First-principles data

With r2SCAN+rVV10, we obtain for the reaction CH3* + H* → CH4(g) (recombinative desorption) at two top atoms that face each other across a trough (Ge-CH3 and Sn-H) on Ge(110) with H termination away from the reaction site (slab model with a 1.36 nm² lateral cell) a TS distance between the C and H atoms that become bonded of 1.40 Å, a R(Ge-C) in the transition-state geometry, bond broken of 2.23 Å, a R(Sn-H) in the transition-state geometry, bond broken of 2.14 Å and a lower-bound estimate of the transition structure's imaginary frequency of 1276 cm⁻¹.